- lithium cyanamide (Li2CN2) (space group I4/mmm, No. 139): r2SCAN+rVV10 D_calc 1.56 g/cm^3, formation energy with respect to competing phases -354 meV/atom, atomisation energy per atom 4.89 eV/atom; vs experiment: density 1.51 g/cm³ (tetragonal)